- La3PdSn3Ge2 (P31m), neutral Sn vacancy, 27-atom cell, from the pure elements: r2SCAN+D3(BJ)-ATM E_form 0.76 eV
- LiFeSn2O6 (C2/c): r²SCAN (remark: not the ground state) total magnetic moment per atom 0.50 μB/atom
- Ag2 Se3 Sn1 (Fdd2): vdW-DF3-opt2 calculated widest band gap in the vicinity of the Fermi level 0.486 eV; vs lab value: Ag2 Se3 Sn1 (phase not stated): band gap = 0.81 eV (293 K, photoelectric measurements)
- Mo5 S7 Se1 Te2, I substituting for Te (site 2 of 2) in a sheet, doped with 25% iodine: WC total spin magnetic moment of the cell 1.001 μ_B, largest local magnetic moment (spin contribution) 0.289 μ_B